Computed values

Ti5Ge4 (space group Pnma) by DFT-PBEsol → EPC constant λ 0.25, relative contribution of the three lowest phonon branches to λ 4 %, T_c 0.00 K, superconducting critical temperature T_c (anisotropic calculation) 0.00 K, electronic specific heat coefficient γ including electron-phonon enhancement 15 mJ/(K² mol of formula units), spin-summed Fermi-level DOS 0.55 per eV per atom
YAsSe (space group Pnma) by DFT-r2SCAN → mean Y on-site force constant 118 N/m, mean As on-site force constant 98 N/m, mean Se on-site force constant 114 N/m
lead cyanamide (space group Pnma), electrons in the conduction band by HSE06 + SOC → Seebeck coefficient at 600 K and a carrier concentration of 1e+18 cm⁻³ -579 μV K⁻¹, Seebeck coefficient at 600 K and a carrier concentration of 1e+19 cm⁻³ -382 μV K⁻¹, Seebeck coefficient at 600 K and a carrier concentration of 1e+20 cm⁻³ -193 μV K⁻¹, Seebeck coefficient at 600 K and a carrier concentration of 1e+21 cm⁻³ -53 μV K⁻¹
cesium magnesium hydride (Cs4Mg3H10) (space group Cmce), at 300 kelvin by DFT-r2SCAN → third-order anharmonic force in classically sampled thermal configurations as a percent of the harmonic force 22, percent of heat-carrying phonon scattering due to four-phonon processes 14, coherence contribution to lattice thermal conductivity in percent 10